PET-OMat-S (machine-learned potential) gives neutral antisite gold on the uranium sublattice (Au$_{\mathrm{U}}$) in U-Au-Cu compound UAuCu$_{4}$ (F$\bar{4}$3m, cubic) (24-atom supercell, elemental reference states) (remark: not the ground state) a ΔE$_{f}$ of 0.41 eV.
HISS predicts that the (1 1 0) surface plane of Nb-Mo compound NbMo$_{4}$ (I4/m, tetragonal) (film 15.0 angstroms in thickness) has a density of states within about 0.2 eV of the Fermi energy of 0.449 states/eV per atom.
GGA-PBEsol gives a thin film exposing the (010) face of Ge$_{9}$C (film thickness ~8 Å) a unit-cell edge length a of 9.452 Å, a b of 12.75 Å, an average nearest-neighbor distance ⟨d$_{NN}$⟩ of 2.252 Å and a thickness t measured between outermost atomic centres of 6.985 Å.
PET-OMat-S (machine-learned potential) predicts that Mg2Pd3Sn (P-3m1) has an incompressibility of 102 GPa.
optB88-vdW predicts that the (0 0 1) surface plane of NP-LaPdSn (film 7.9 angstroms in thickness) has a WF of 2.69 eV.
HSE gives a neutral oxygen interstitial (O$_{\mathrm{i}}$) in thallium cobalt chloride TlCoCl$_{3}$ (P6$_{3}$/mmc, hexagonal) (30 atoms/cell) a total spin moment per cell of 18 μB and a maximum local spin moment of 2.695 μB.
optB88-vdW gives the titanium selenide Ti$_{3}$Se (Pm$\bar{3}$n, cubic) an incompressibility of 112 GPa.
PBEsol+DMFT gives the (0 1 0) surface plane of iron chromium selenide FeCr$_{2}$Se$_{4}$ (C2/m, monoclinic) (film 5.4 angstroms in thickness) a computed bandgap of 0.00 eV.